DFT results

## WAs2 (C2/m)
r2SCAN+rVV10 results
volume: 16.8 Å³ per atom

## YLaSiI (P3m1, #156)
r²SCAN results
volume: 31.4 Å³ per atom

## NaNi3O6 (C2/m)
a learned potential, harmonic, on a structure that the potential relaxed and DFT didn't results
lowest optical phonon at Γ (negative if imaginary) by a learned potential: 126 cm⁻¹
highest phonon at Γ without the LO shift by a learned potential: 661 cm⁻¹
lowest phonon among the waves that double the cell (negative if imaginary) by a learned potential: 36 cm⁻¹
most imaginary phonon (negative, or 0 if there is none) by a learned potential: 0 cm⁻¹
top of the phonon spectrum by a learned potential: 671 cm⁻¹
mean phonon frequency by a learned potential: 422 cm⁻¹

## PtCaBa (F-43m, #216)
GGA-PBE results
net magnetic moment: 0.00 μB per atom

## slab of Rh3Ag on Ru(0001) with an interlayer of iridium (strained by +2%)
RPBE results
d-band centre: -1.62 eV
lowest exchange energy with the second layer: 0.41 eV
height of OH above the scaling line: 0.02 eV

## bismuth tungstate (Aea2, #41)
r²SCAN results
calculated band gap: 2.52 eV

## CuPt-ordered Ga2AsP
HSE06 results
calculated least direct gap: 1.75 eV
expt.: GaP0.5As0.5 (alloy, F-43m): smallest direct gap 2.04 eV (polycrystal, 1e+17 carriers per cm³, 300 K, electroreflectance)

## Al2O3: α-Al2O3 with 1 Ga and 1 O added, and 1 Al removed, structure 140101
Our DFT code (PBEsol) results
energy from the start: -0.26 eV

## CaCuSi (P63/mmc), (10-12) surface
r²SCAN results
surface energy: 0.97 J/m²

## Pb2Pt5TiCs (P4/mmm, #123)
r2SCAN+rVV10 results
volume: 22.5 Å³ per atom

## Rb2CF6 (I-42m, #121)
r²SCAN results
formation energy: -2.35 eV per atom

## Cs2Mg(CO3)2 (R-3m), (0001) surface
r2SCAN+rVV10 results
semilocal ionisation energy: 2.95 eV
semilocal electron affinity: -1.74 eV

## BaKSb (P63/mmc, #194)
r2SCAN+rVV10 results
net magnetic moment: 0.00 μB per atom

## Rh2LaP2 (P4/nmm, #129)
r²SCAN results
formation energy: -1.23 eV per atom

## FeOCl-type zirconium nitride bromide(001)
r2SCAN+rVV10 results
semilocal ionisation energy: 6.72 eV
semilocal electron affinity: 4.51 eV

## BaSeS(11-1) (P-1, #2)
r2SCAN+rVV10 results
surface energy: 0.46 J/m²

## MoV2O8 (Pmmn, #59)
r2SCAN+rVV10 results
net magnetic moment: 0.00 μB per atom

## AuScSi(0001) (P-6m2, #187)
RPBE results
barrier to splitting gaseous NH3 in RPBE: 0.03 eV
barrier to splitting adsorbed NH3 in RPBE: 1.01 eV
transition-state energy for splitting NH3 in RPBE: 0.03 eV
adsorption energy of whole NH3 in RPBE: -0.98 eV
energy of NH3's fragments side by side in RPBE: -1.72 eV

## TlPd3H (Pm-3m, #221)
r²SCAN results
formation energy: -0.28 eV per atom

## Hf10ScN12(110) (C2/m, #12)
r²SCAN results
work function: 2.81 eV

## Cl–Si–Si–Br dimers
Quantum ESPRESSO (PBE, equivalent core) results
Si 2p shift of the right atom: 0.58 eV

## Tl5La3(111) (Cmcm, #63)
GGA-PBE results
work function: 3.22 eV

## rhombohedral double perovskite BiBa2SbO6
HSE06 results
calculated least direct gap: 3.95 eV

## Ac2BiI2 (R-3m)
optB86b-vdW results
density: 7.08 g/cm³
states at Fermi level: 0.37 per eV per atom

## Cu3Mg4Sb4 (P-43m, #215)
r²SCAN results
volume: 20.9 Å³ per atom

## PdNiBa3 (R3m, #160)
r2SCAN+rVV10 results
density: 4.80 g/cm³
cohesive energy: 3.37 eV/atom
states at Fermi level: 1.007 per eV per atom

## Cu2CaSi2(103) (I4/mmm, #139)
r²SCAN results
work function: 3.92 eV

## AlAgSeS(11-20) (P3m1, #156)
r2SCAN+rVV10 results
surface energy: 0.55 J/m²

## Si: the Si(001) surface with 3 F added, structure 6307ec
r²SCAN results
energy from the start: -2.19 eV

## AlPt2Ba2(001) (Immm, #71)
GGA-PBE results
work function: 1.85 eV

## GaNaIBr (Cmcm, #63)
r2SCAN+rVV10 results
formation energy: -0.98 eV per atom

## Cu5In2Al3O10 (C2/m)
r²SCAN results
net magnetic moment: 0.00 μB per atom